Compound, Symmetry, System, Theory, Remark, Result
amorphous In-Ga-Zn oxide (In:Ga:Zn = 1:1:2), -, "O atom (bonded to 1 In and 3 Zn; 3.78 Å from the defect) at an O vacancy (charge +2; the missing O was bonded to 1 Ga and 2 Zn; nearest metals Zn at 1.9 Å, Zn at 2.1 Å, Ga at 2.6 Å, Ga at 3.1 Å and Zn at 3.2 Å)", r2SCAN, such values missed their lab check; a learned potential made the glass, quadrupole coupling C_Q of ¹⁷O -3.30 MHz; field-gradient asymmetry η 0.88
Cu(111) (clean surface), -, "reaction MoCl5 → MoCl4* + Cl* at a full inhibitor layer of acetylacetone (enol) (bound by Hacac → C5H7O2* + ½ H2; 2.7 per nm²), less one molecule per cell,, supercell area of 1.48 nm²", rev-vdW-DF2//r²SCAN+rVV10, not checked against measurements, reaction energy (from the separated reactants to the adsorbed products) -3.05 eV
gas-phase dissociative ionization e⁻ + CH2SiMe3 → CH3Si(CH2)CH3⁺ + CH3 + 2 e⁻, -, parent molecule: trimethylsilylmethyl radical, B2GP-PLYP-D3(BJ)//ωB97X-D3(BJ), not checked against measurements, thermochemical threshold energy at 0 K 9.88 eV
gaseous NbCl4(SMe)⁻, -, "doublet, anion of: tetrachloro(methanethiolato)niobium", ωB97X-D3(BJ), -, shortest Nb-Cl distance (center to ligand) 2.333 Å; longest Nb-Cl distance (center to ligand) 2.415 Å; Nb-S distance 2.322 Å; smallest Cl-Nb-Cl angle 90 degrees; largest Cl-Nb-Cl angle 180 degrees; smallest Cl-Nb-S angle 86 degrees
amorphous-phase InGaZnO4, -, "O atom (bonded to 3 In and 1 Zn; 4.00 Å from the defect) at an O vacancy holding one H (charge -1; as H on metal; the missing O was bonded to 1 In, 1 Ga and 1 Zn; nearest metals Ga at 1.4 Å, In at 1.7 Å, Zn at 2.2 Å, Zn at 3.3 Å and In at 3.5 Å)", r2SCAN, "such values missed their lab check; a learned potential made the glass; metals trap two of the electrons, and in HSE06 such forms are almost never as stable as charge +1", quadrupole coupling C_Q of ¹⁷O 2.31 MHz; field-gradient asymmetry η 0.29
a-InGaZnO (In:Ga:Zn = 2:1:2), -, "O atom (bonded to 2 Ga and 1 Zn; 3.03 Å from the defect) at an O vacancy (charge +2; the missing O was bonded to 1 Ga and 3 Zn; nearest metals Ga at 1.8 Å, Zn at 2.0 Å, Zn at 2.2 Å, Zn at 2.7 Å and In at 3.6 Å)", r2SCAN, such values missed their lab check; a learned potential made the glass, quadrupole coupling C_Q of ¹⁷O -4.76 MHz; field-gradient asymmetry η 0.53
wet-etch step in which aqueous OH⁻ cleaves Si(OH)2F-H at the Si-H bond, -, "3 extra explicit H2O, [etchant] = 1 M, associative pathway", r²SCAN-D4/SMD//B3LYP-D4, this method missed its lab check, "Gibbs energy of the reactant complex relative to the separated reactants (25 °C) -27.3 kJ/mol; Gibbs energy of the first transition state relative to the separated reactants (Si-O forms, 25 °C) 15.3 kJ/mol; Gibbs energy of the first intermediate relative to the separated reactants (adduct, 25 °C) -18.9 kJ/mol; Gibbs energy of the second transition state relative to the separated reactants (Si-H breaks, 25 °C) 12.2 kJ/mol; Gibbs energy of the second intermediate relative to the separated reactants (with the bond broken and a new group on the center, 25 °C) -14.7 kJ/mol; Gibbs energy of the product complex relative to the separated reactants (25 °C) -113.0 kJ/mol"
"gaseous AlC7ClH17N, the monomer of Al2(tBu)2(NEtMe)2Cl2", -, "from the crystal with space group P-421c, 4 formula units per primitive cell", rev-vdW-DF2, -, dipole moment 2.25 D
ScGe2 (scandium digermanide), "Cmcm, orthorhombic", "at the r2SCAN equilibrium geometry, lattice constants ordered c < a < b", HSE06 + Boltzmann transport with a constant mean free path, the same calculation in r2SCAN missed its lab check; a component's sign depends on the scattering that is assumed; so anisotropic that a polycrystal's value can lie far from the mean, ordinary weak-field Hall coefficient at 295 K (negative if electron-like) (field along a) 1.33 ×10⁻¹⁰ m³/C; ordinary weak-field Hall coefficient at 295 K (negative if electron-like) (field along b) 1.13 ×10⁻¹⁰ m³/C; ordinary weak-field Hall coefficient at 295 K (negative if electron-like) (field along c) 3.51 ×10⁻¹⁰ m³/C; ordinary weak-field Hall coefficient at 295 K (negative if electron-like) (averaged over directions) 1.99 ×10⁻¹⁰ m³/C
amorphous Al2O3 surface bearing 7.2 OH groups per nm², -, "reaction O-H* + HfCl4 → O-HfCl3* + HCl (first ligand exchange), surface supercell of 1.11 nm²", transition-state theory on r²SCAN+rVV10, this method missed its lab check on barriers; one patch of a glass that a learned potential made; other bonds change too; the products lie above the transition state; the saddle may be that of another motion, "log10 of the rate constant of crossing the barrier in s⁻¹ (from the adsorbed state, 100 °C) 3.8; log10 of the rate constant of crossing the barrier in s⁻¹ (from the adsorbed state, 200 °C) 6.1; log10 of the rate constant of crossing the barrier in s⁻¹ (from the adsorbed state, 300 °C) 7.6; log10 of the rate constant of crossing the barrier in s⁻¹ (from the adsorbed state, 400 °C) 8.7"
unsupported 6-cation-layer (001) slab cleaved from ferroelectric o-ZrO2 (Pca21), -, "polar direction c, O → 2 Cl exchanges at a density of 1 per 27 Å² per surface, face signs follow the as-cut polarization", r²SCAN on r²SCAN+rVV10 geometries, "not checked against measurements; the film left that phase as it relaxed, and what it became depends on the search", "excess energy per surface area (mean of both faces, relative to the crystal and free HCl and H2O at 0 K) 1.013 J/m²; energy relative to the bulk monoclinic (P21/c) phase and free HCl and H2O at 0 K 331.3 meV per cation; vacuum level at the polarization's positive face minus that at its negative face -0.01 eV"
O interstitial in amorphous In-Zn-O (In:Zn = 1:1), -, "ε_F at the CBM, chemical potential from ½O2, site with a peroxo group for q = 0, binding Zn (1.96 Å) and In (2.13 Å) through one O, Zn (1.92 Å) and In (2.35 Å) through the other", HSE06, "a learned potential made the glass; not checked against measurements, and a related check on crystals missed; a single hole may be bound too weakly; one site in one model; a lower form of another sort isn't counted", formation energy (charge -1) 0.50 eV
intrinsic-type stacking fault lying on (111) in substitutionally disordered ZB-Ga0.667In0.333As, -, local composition same as the bulk alloy (unsegregated), r2SCAN, -, expansion normal to the fault 0.028 Å
isolated system of one neutral tungsten atom and one neutral iridium atom, -, lowest unrestricted SCF solution located, scalar-relativistic r²SCAN, -, net number of unpaired spins (1.6 Å apart) 3; net number of unpaired spins (1.8 Å apart) 3; net number of unpaired spins (2 Å apart) 3
α-gallium(III) nitride, -, "nearest-neighbor F_i–Si_Ga pair, q = 0", r2SCAN, -, Bader charge of Ga (mean over 2 atoms 3.4 Å from the defect's centre) 1.62 e; Bader charge of Ga (one atom 3.5 Å from the defect's centre) 1.61 e; Bader charge of Ga (mean over 2 atoms 4.8 Å from the defect's centre) 1.61 e
"Si-Cl bond scission (SiO2 with Cl residue, cluster model: Si(OSiH3)3-Cl, etchant: OH⁻, solvent: water)", -, "3 additional explicit water molecules, 1 M etchant, direct pathway without adduct formation", ωB97M-V/SMD//B3LYP-D4, this method missed its lab check, "Gibbs energy of the reactant complex relative to the separated reactants (25 °C) 38.9 kJ/mol; Gibbs energy of the transition state relative to the separated reactants (Si-O forms and Si-Cl breaks, 25 °C) 44.4 kJ/mol; Gibbs energy of the product complex relative to the separated reactants (25 °C) -103.1 kJ/mol"
D023 Pd3Tl, -, r2SCAN-optimized geometry, LAK, -, ballistic conductance per area (across the (001) plane) 0.203 ×10¹⁵ S/m²; ballistic conductance per area (across the (100) plane) 0.216 ×10¹⁵ S/m²; ballistic conductance per area (across the (110) plane) 0.210 ×10¹⁵ S/m²; ballistic conductance per area (across the (101) plane) 0.213 ×10¹⁵ S/m²; ballistic conductance per area (across the (111) plane) 0.211 ×10¹⁵ S/m²
SiF* + H* → HF* + Si* step on the Si-terminated (110) facet of Mo3Si, -, -, optB88-vdW//rev-vdW-DF2, the same calculation in rev-vdW-DF2 missed its lab check, activation barrier from the separately adsorbed reactants 1.78 eV
β-Ga2O3 (C2/m) with Ce on 4.17% of the Ga sites (1.6×10²¹ cm⁻³), -, "periodic array of neutral dopants, site beside 6 O, at the undoped r2SCAN lattice, site symmetry m, no spin-orbit coupling", TASK on r²SCAN geometries, "not checked against measurements; dopant states pin the Fermi level, so the carrier count is an estimate", share of the conduction band edge on Ce 1.1 %; spin splitting of the conduction band edge (minority minus majority) 0.009 eV
a-InGaZnO (In:Ga:Zn = 5:1:3), -, "In atom (bonded to 6 O at 2.02 to 2.28 Å), quenched, defect-free, sample ID 1", HSE06 on r²SCAN geometries, "such values missed their lab check, which had only other elements; a learned potential made the glass; the sign means little, as η is near 1", quadrupole coupling C_Q of ¹¹⁵In -167 MHz
a-SiO2 with an OH site density of 4.1 sites/nm², -, "reaction [CHO2]* + HfCl4 → Cl* + [CHO2]HfCl3 at a full inhibitor layer of HCOOH (bound by HCOOH + OH* → CHO2* + H2O; 4.1 per nm²), 1.45 nm² supercell, gas pressure 10 Pa", transition-state theory on ωB97M-V//r²SCAN+rVV10, not checked against measurements; one patch of a glass that a learned potential made; the slab has a lower form; with estimated vibrations, Arrhenius activation energy of desorption of the gaseous product (250 °C) 1.03 eV; log10 of the rate constant of desorption of the gaseous product in s⁻¹ (250 °C) 9.1
"aqueous conversion of [Ta(H2NSO3)(OH)4(H2O)] (distorted octahedral, singlet, ligand bound by 1 sulfuryl O) to [Ta(H2NSO3)(OH)4] (octahedral, singlet, ligand bound by 1 amide N and 1 sulfuryl O)", -, "balanced by liquid water; ligand, in any protonation state: sulfamate", PBE0-D3(BJ)/SMD//B3LYP-D4 with no outer waters, not checked against measurements, standard Gibbs energy change at 25 °C 14.5 kJ/mol
bare TiN(100) surface, -, "reaction RuCp2 → C10H9Ru* + H* (by C-H scission, on the surface's metal atoms; RuCp2 = bis(cyclopentadienyl)ruthenium) at a full inhibitor layer of butanal (bound by butanal → C4H7O* + ½ H2; 5.6 per nm²), supercell area of 1.78 nm²", rev-vdW-DF2//r²SCAN+rVV10, "not checked against measurements; from a constrained structure, not a true saddle; its electronic state is in doubt", activation barrier (from the adsorbed state) 5.78 eV
N_O in amorphous In-Zn oxide (In:Zn = 1:3), -, "O site with initial bond lengths O–Zn 1.95, 1.98, 2.01 Å and O–In 2.22 Å, Fermi level at the CBM, chemical potentials from ½N2 and ½O2", HISS, "a learned potential made the glass; not checked against measurements, and a related check on crystals missed; a single hole may be bound too weakly; one site in one model", formation energy (charge 0) 4.94 eV